Hf impurity in tetragonal MoSi₂ (I4/mmm) (chemical potentials bounded by the elemental phases or spontaneous vacancy formation, competing compounds not considered) was studied in optB86b-vdW on r2SCAN geometries (remark: the same calculation in r2SCAN missed its lab check; may not be converged with the cell's size; this route is in doubt), where its equilibrium activation energy Q for diffusion via Mo vacancies in the Mo-rich limit, measured from its lowest-energy site equals 9.39 eV and its equilibrium activation energy for diffusion by the Mo vacancy mechanism, relative to its most stable site (Si-rich limit) equals 7.93 eV. Within optB86b-vdW on r2SCAN geometries, Be impurity in hexagonal MoC (P-6m2) (chemical potentials bounded by the elemental phases or spontaneous vacancy formation, competing compounds not considered) (remark: the same calculation in r2SCAN missed its lab check) is found to have an equilibrium activation energy Q for diffusion via Mo vacancies in the Mo-rich limit, measured from its lowest-energy site of 11.92 eV, an equilibrium activation energy for diffusion by the C vacancy mechanism, relative to its most stable site (Mo-rich limit) of 5.81 eV, an equilibrium activation energy for diffusion by the Mo vacancy mechanism, relative to its most stable site (C-rich limit) of 11.02 eV and an equilibrium activation energy Q for diffusion via C vacancies in the C-rich limit, measured from its lowest-energy site of 6.71 eV. Within optB86b-vdW on r2SCAN geometries, Hf impurity in hexagonal MoP (P-6m2) (chemical potentials bounded by the elemental phases or spontaneous vacancy formation, competing compounds not considered) (remark: the same calculation in r2SCAN missed its lab check; this route is in doubt) is found to have an equilibrium activation energy Q for diffusion via Mo vacancies in the Mo-rich limit, measured from its lowest-energy site of 6.19 eV and an equilibrium activation energy for diffusion by the Mo vacancy mechanism, relative to its most stable site (P-rich limit) of 4.82 eV.